At the r2SCAN+rVV10 level, bismuth at the coincidence interface joining Cu(111) to a graphene bilayer (most stable site, one solute atom per 0.66 nm², matched at 12:13 surface cells, rotated by 16.1°, graphene strained by -1.5% and -1.5%) (remark: an idealized interface, with no sites tried inside the graphene) shows a nearest Cu neighbor distance of the Bi solute of 2.66 Å, a nearest C neighbor distance of the Bi solute of 3.08 Å, a q_Bader of the Bi solute of 0.15 e, an on-site moment of the Bi solute by Hirshfeld population analysis of 0.00 Bohr magnetons and a Voronoi volume of the Bi solute of 17.2 Å^3.

According to r²SCAN, bismuth at the Σ5 (310)[001] symmetric tilt grain boundary in fcc copper (most stable site, solute coverage of 1 atom per 0.81 nm²) has a nearest Cu neighbor distance of the Bi solute of 2.73 Å, a q_Bader of the Bi solute of 0.26 e and a Voronoi volume of the Bi solute of 15.9 Å^3.